Calculated properties

| Crystal | Space group | Theory | Result |
|---|---|---|---|
| CrMnPd6 | P4/mmm, tetragonal | DFT-r2SCAN | elastic tensor component C11 209 GPa; elastic tensor component C12 141 GPa; elastic tensor component C13 142 GPa; elastic tensor component C33 208 GPa; elastic tensor component C44 87.0 GPa; elastic tensor component C66 88.1 GPa |
| Ir3NiSc4 | I4/mmm, tetragonal | DFT-r2SCAN | elastic tensor component C11 249 GPa; elastic tensor component C12 99.0 GPa; elastic tensor component C13 136 GPa; elastic tensor component C33 213 GPa; elastic tensor component C44 78.9 GPa; elastic tensor component C66 67.9 GPa |
| VMo2B4 | Immm | DFT-r2SCAN | elastic tensor component C44 232 GPa; elastic tensor component C55 236 GPa; elastic tensor component C66 242 GPa |
| bismuth(III) phosphate | P21/m, monoclinic | DFT-r2SCAN | elastic tensor component C11 91.3 GPa; elastic tensor component C12 34.1 GPa; elastic tensor component C13 36.0 GPa; elastic tensor component C22 183 GPa; elastic tensor component C23 42.7 GPa; elastic tensor component C33 112 GPa |